Cu3Ni4Pd in P2/c, Pt_{Pd} defect, 1 out of 4 by r2SCAN → a 4.357 Å, lattice parameter b 5.130 Å, c-axis length 8.383 Å, average nearest-neighbor distance at the 12-coordinate dopant site 2.559 Å, atomic volume change ΔΩ/Ω0 0.195 %
InIr4Ca2Ge3 in C222 by r2SCAN → a 5.945 Å, lattice parameter b 5.949 Å, c-axis length 10.56 Å
ordered SrTa0.5Nb0.5O3 in P4/mmm by r2SCAN → a 4.034 Å, c-axis length 8.079 Å
Ni6Sc2Si in P-3m1 by r2SCAN → a 5.003 Å, c-axis length 5.316 Å, volumetric mass density 6.776 g cm⁻³, average nearest-neighbour interatomic distance 2.354 Å, closest atom–atom distance 2.270 Å
ordered CsLaS0.5Se1.5 in P3m1, As_{Se} defect (site 3 of 3), 1 out of 12 by r2SCAN → a 4.438 Å, c-axis length 16.67 Å, average nearest-neighbor distance at the 3-coordinate dopant site 3.071 Å, atomic volume change ΔΩ/Ω0 0.230 %
Nb3Fe3SO11 in P1, intermediate pair by PBEsol (remark: not the ground state) → a 7.744 Å, lattice parameter b 7.919 Å, c-axis length 8.772 Å, shortest S–S distance 3.172 Å
ordered Mg0.75Zn0.25O in P4/nmm by HSE06 → a 2.986 Å, c-axis length 16.88 Å, volumetric mass density 4.465 g cm⁻³, average nearest-neighbour interatomic distance 2.101 Å, closest atom–atom distance 2.090 Å
Ag2CaSiSe4 in I222 by r2SCAN → a 7.077 Å, lattice parameter b 7.368 Å, c-axis length 7.512 Å, volumetric mass density 5.085 g cm⁻³, average nearest-neighbour interatomic distance 2.454 Å, closest atom–atom distance 2.284 Å
KNaCdSnS4 in I-4, Ga substituting for Cd, 1 in 4 by r2SCAN → a 6.944 Å, c-axis length 8.931 Å, average nearest-neighbor distance at the 4-coordinate dopant site 2.303 Å, atomic volume change ΔΩ/Ω0 0.544 %
SnBaF6 in Fm-3m by r2SCAN → a 9.115 Å
Al2InSc5 in I4/mcm by r2SCAN → a 7.607 Å, c-axis length 12.26 Å
Co3Fe2Mn2 in I4/mmm by r2SCAN → a 2.804 Å, c-axis length 20.06 Å, volumetric mass density 8.387 g cm⁻³, average nearest-neighbour interatomic distance 2.424 Å, closest atom–atom distance 2.398 Å
Sr3LaTaAl3O12 in Amm2 by r2SCAN → a 3.885 Å, lattice parameter b 10.85 Å, c-axis length 10.89 Å
Sn2NbS6, nanosheet by r2SCAN → a 6.365 Å, vertical height h between the lowest and highest atoms 2.850 Å
Ruddlesden-Popper Ba2ZrO4 in I4/mmm, Pd substituting for Zr, 1 in 5 by r2SCAN → a 4.154 Å, c-axis length 13.46 Å, average nearest-neighbor distance at the 6-coordinate dopant site 2.038 Å, atomic volume change ΔΩ/Ω0 -2.103 %
ordered Mg0.4Cd0.2Zn0.4O in I-4m2, La_{Mg} defect, 1 out of 10 by r2SCAN → a 3.326 Å, c-axis length 23.43 Å, average nearest-neighbor distance at the 4-coordinate dopant site 2.281 Å, atomic volume change ΔΩ/Ω0 2.869 %